Relaxed structures from a DFT study of the etch step CH3F(g) → CH3 (on 1 Al) + F (on 1 Al) (CH3F breaking its C-F bond) on bare Al(111)

They can include metastable forms and reference structures, such as a clean host or a free molecule. Learned potentials proposed many of the starting structures, and made any amorphous part.

A slab (Al64CFH3), relaxed in r2SCAN+rVV10 with the first 32 atoms held:
69
Lattice="11.281 0 0 -5.6405 9.7696 0 0 0 25" pbc="T T F"
Al 0 1.628 6
Al 2.82 1.628 6
Al 5.641 1.628 6
Al 8.461 1.628 6
Al -1.41 4.071 6
Al 1.41 4.071 6
Al 4.23 4.071 6
Al 7.051 4.071 6
Al -2.82 6.513 6
Al 0 6.513 6
Al 2.82 6.513 6
Al 5.641 6.513 6
Al -4.23 8.956 6
Al -1.41 8.956 6
Al 1.41 8.956 6
Al 4.23 8.956 6
Al 1.41 0.814 8.303
Al 4.23 0.814 8.303
Al 7.051 0.814 8.303
Al 9.871 0.814 8.303
Al 0 3.257 8.303
Al 2.82 3.257 8.303
Al 5.64 3.257 8.303
Al 8.461 3.257 8.303
Al -1.41 5.699 8.303
Al 1.41 5.699 8.303
Al 4.23 5.699 8.303
Al 7.051 5.699 8.303
Al -2.82 8.141 8.303
Al 0 8.141 8.303
Al 2.82 8.141 8.303
Al 5.641 8.141 8.303
Al 2.821 -0.001 10.579
Al 5.64 0 10.582
Al 8.462 0.001 10.588
Al 11.279 0.001 10.587
Al -1.41 2.442 10.59
Al 1.407 2.443 10.587
Al 4.232 2.446 10.587
Al 7.052 2.443 10.589
Al -2.82 4.883 10.588
Al -0.001 4.883 10.588
Al 2.821 4.885 10.589
Al 5.64 4.885 10.589
Al -1.411 7.327 10.581
Al 1.412 7.326 10.586
Al 4.23 7.326 10.589
Al 7.048 7.324 10.586
Al 0 1.627 12.908
Al 2.82 1.63 12.887
Al 5.64 1.63 12.9
Al 8.461 1.628 12.907
Al -1.41 4.069 12.906
Al 1.41 4.07 12.906
Al 4.23 4.072 12.908
Al 7.05 4.071 12.906
Al -2.822 6.512 12.899
Al 0.001 6.512 12.896
Al 2.821 6.513 12.907
Al 5.64 6.513 12.908
Al -4.231 8.954 12.888
Al -1.41 8.954 12.907
Al 1.41 8.954 12.898
Al 4.231 8.955 12.906
F -1.348 8.925 15.74
H 3.413 0.934 16.151
H -3.3 9.27 16.162
C -2.318 9.655 16.437
H -2.134 9.526 17.502
